First-principles data

WC run on CaAgRhH6 (F-43m, #216), Mn-for-Rh substitution, substituted fraction x = 1/4 finished: total spin moment per cell = 2 μB, maximum local spin moment = 1.932 μB
DFT (r2SCAN) run on ZnCN2 (C2, #5), Se-for-N substitution, substituted fraction x = 1/16 finished: total spin moment per cell = 1 μB, maximum local spin moment = 0.167 μB
HLE16 run on AlNbO4 (F-43m, #216), neutral missing Al atom, 24-atom host supercell finished: total spin moment per cell = 3.002 μB, maximum local spin moment = 0.673 μB
DFT-PBEsol run on rock-salt HfC (Fm-3m), Cr substituting for Hf, 1 in 16 (remark: doubtful) finished: total spin moment per cell = 2.143 μB
DFT (r2SCAN) run on InGa3Al2N6 (C2, #5), C-for-N substitution (site 1 of 3), substituted fraction x = 1/18 finished: total spin moment per cell = 1 μB, maximum local spin moment = 0.384 μB
rSCAN run on pyrite-type MgSe2, I-for-Se substitution, substituted fraction x = 1/16 finished: total spin moment per cell = 1 μB, maximum local spin moment = 0.400 μB
HISS run on RuIr3Co3 (P6_3/m, #176), neutral missing Ru atom, 28-atom host supercell (remark: doubtful) finished: total spin moment per cell = 38.08 μB
DFT-PBEsol run on langasite-type Ca3Al3Si2NbO14, Co-for-Al substitution, substituted fraction x = 1/6 finished: total spin moment per cell = 4 μB, maximum local spin moment = 2.784 μB
DFT (r2SCAN) run on VMoO5 (P4/n, #85), Fe-for-vanadium substitution, substituted fraction x = 1/4 finished: total spin moment per cell = 7 μB, maximum local spin moment = 3.736 μB
SCAN+rVV10 run on GaAl6N3P4 (R3m, #160), neutral missing Al atom (site 5 of 6), 42-atom host supercell (remark: doubtful) finished: total spin moment per cell = 0.359 μB, maximum local spin moment = 0.043 μB
hybrid DFT (HSE06) run on Cs3ClBr2 (P-3m1, #164), neutral missing Cs atom (next to 3 Br and 3 Cl), 24-atom host supercell finished: total spin moment per cell = 1 μB, maximum local spin moment = 0.224 μB
DFT (r2SCAN) run on UOTe (P4/nmm, #129), S-for-O substitution, substituted fraction x = 1/8 finished: total spin moment per cell = 16.06 μB, maximum local spin moment = 2.076 μB
DFT (LDA) run on monoclinic Ga2S3 (Cc), Pb substituting for Ga (site 2 of 2), 1 in 12 finished: total spin moment per cell = 0.995 μB, maximum local spin moment = 0.311 μB
TASK run on BSF (P2_1/m, #11), neutral missing F atom, 24-atom host supercell finished: total spin moment per cell = 1 μB, maximum local spin moment = 0.448 μB
DFT-PBEsol run on Fe3PtAl4 (P4/mmm, #123), neutral Pt on the Fe site (site 2 of 3), 32-atom host supercell (remark: doubtful) finished: total spin moment per cell = 2.343 μB
DFT (r2SCAN) run on Cs2Sr2PAs (P4mm, #99), Si-for-As substitution, with 25% silicon finished: total spin moment per cell = 1 μB
DFT (r2SCAN) run on α-PbO2-type MnF2, neutral H interstitial, 24-atom host supercell finished: total spin moment per cell = 1 μB, maximum local spin moment = 4.398 μB
DFT-PBEsol run on MgZn5SSe5 (Cm, #8), Sb-for-Zn substitution (site 1 of 5), substituted fraction x = 1/15 finished: total spin moment per cell = 1 μB, maximum local spin moment = 0.323 μB
DFT (r2SCAN) run on hcp Co, substitutional Be dopant, substituted fraction x = 1/36 (remark: doubtful) finished: total spin moment per cell = 60.3 μB
DD-RSH-CAM run on Tl2HgGeBr6 (R3, #146), Pb-for-Tl substitution (site 1 of 2), substituted fraction x = 1/6 (remark: doubtful) finished: total spin moment per cell = 0.500 μB, maximum local spin moment = 0.189 μB
DD-RSH-CAM run on Y2ScInN4 (Pmm2, #25), neutral missing Y atom (site 2 of 2), 32-atom host supercell (remark: doubtful) finished: total spin moment per cell = 0.250 μB, maximum local spin moment = 0.469 μB
OFR2 run on tiemannite (HgSe), Sn-for-Se substitution, with 12.5% tin (remark: doubtful) finished: total spin moment per cell = 0.312 μB, maximum local spin moment = 0.065 μB
DFT-PBEsol run on Y3RuO7 (C2221), Lu substituting for Y (6-fold site), 1 in 12 (remark: not the ground state) finished: total spin moment per cell = 12 μB, maximum local spin moment = 1.641 μB
r2SCAN+D3(BJ) run on SrTa4O11 (P6_322, #182), Pd-for-Ta substitution (site 1 of 2), substituted fraction x = 1/8 finished: total spin moment per cell = 1 μB, maximum local spin moment = 0.260 μB
MS1 run on K2UO4 (Cmmm, #65), Nb-for-U substitution, with 25% niobium finished: total spin moment per cell = 1.001 μB, maximum local spin moment = 0.194 μB
DFT (r2SCAN) run on Ru3Co6Cu5 (P3m1, #156), Ag-for-Ru substitution (site 2 of 3), with 16.7% silver (remark: doubtful: the cells may be in different spin or electronic states, so their differences needn't come from the stated change) finished: total spin moment per cell = 22.29 μB
DFT (r2SCAN) run on NaP2SbS6 (P2_1, #4), Ge-for-P substitution (site 1 of 2), substituted fraction x = 1/8 finished: total spin moment per cell = 1 μB, maximum local spin moment = 0.120 μB
rMS-RPBEl run on Li3PS4 (Pmn2_1, #31), I-for-S substitution (site 2 of 3), substituted fraction x = 1/16 finished: total spin moment per cell = 1 μB, maximum local spin moment = 0.261 μB
DFT (r2SCAN) run on Al4N3P (Cmc21), C substituting for N (site 1 of 2), 1 in 18 finished: total spin moment per cell = 1 μB, maximum local spin moment = 0.355 μB
mTASK run on SrMgSe2 (R-3m, #166), La-for-Sr substitution, substituted fraction x = 1/7 finished: total spin moment per cell = 0.994 μB, maximum local spin moment = 0.321 μB
DFT-PBEsol run on Ge3Sn2SiN8 (Pm, #6), Al-for-Sn substitution (site 1 of 2), substituted fraction x = 1/4 (remark: doubtful: the run may have ended in a false, metastable or unconverged electronic or spin state) finished: total spin moment per cell = 0.111 μB, maximum local spin moment = 0.126 μB
optPBE-vdW run on TlSnCl3 (R3c, #161), Bi-for-Sn substitution, substituted fraction x = 1/6 (remark: doubtful: the moment doesn't fit the electron count, so bands are partly filled on this k-mesh) finished: total spin moment per cell = 0.779 μB, maximum local spin moment = 0.247 μB